According to r2SCAN+rVV10, the (110) surface plane of half-Heusler BiLuPd in F-43m has a specific surface energy of 1.34 J m⁻².
At the RPBE level, the (001) surface plane of Hf<sub>3</sub>Se<sub>2</sub> in I4/mmm shows an E<sub>ad</sub> of H using RPBE of 0.75 eV.
At the r2SCAN level, Ba<sub>12</sub>O<sub>28</sub>Ru<sub>3</sub>W in P-1 (remark: the magnetic order is undecided) shows a maximum local magnetic moment of 0.84 μ_B, a μ_0M_s of 0.03 T and an energy change from FM to the most stable non-FM ordering of 0.0 meV per magnetic atom.
At the r2SCAN level, the (100) surface of Ir8As23N in Pm shows a specific surface energy of 1.21 J m⁻².
According to PBEsol, the (01-18) surface plane of As<sub>2</sub>C<sub>3</sub>Zr<sub>5</sub> in R-3m has an electron work function of 3.41 eV.
At the r2SCAN level, the (001) surface plane of AlCo<sub>2</sub>Nd<sub>2</sub> in Immm shows a r²SCAN adsorption energy E<sub>ads</sub> of molecularly adsorbed N<sub>2</sub> of -0.83 eV.
At the HSE06 level, NaAsTeO6 in P-31c shows a calculated E<sub>g</sub> (direct) of 4.96 eV and a calculated electronic band gap E<sub>g</sub> with SOC included of 4.77 eV.
At the r2SCAN level, the (012) surface plane of CuPd<sub>2</sub>Zr in Pmmn shows a specific surface energy of 1.88 J m⁻².